Simulation summary

Compound & System & Method & Remark & log10 of the ratio of the uptake rate on Pt(111) to that on Si$_3$N$_4$ at 150 °C & log10 of the ratio of the uptake rate on Pt(111) to that on Si$_3$N$_4$ at 250 °C & log10 of the ratio of the uptake rate on Pt(111) to that on Si$_3$N$_4$ at 350 °C \\
\hline
clean Pt(111) vs. a-Si$_3$N$_4$ bearing 4.3 NH$_2$/nm² and 4.3 NH/nm² & initial uptake of bis(acetylacetonato)dioxomolybdenum with no inhibitor, precursor gas at 10 Pa & transition-state theory on r2SCAN+rVV10 (no better than guessing on published processes) & this method missed its lab check on sticking probabilities; first steps on ideal surfaces, not a film's selectivity; one patch of a glass that a learned potential made; the slab has a lower form; this approach missed its lab check on selectivity; uptake on Pt(111) may be too high; uptake on Si3N4 may be too low & 1.2 & 2.2 & 3.0 \\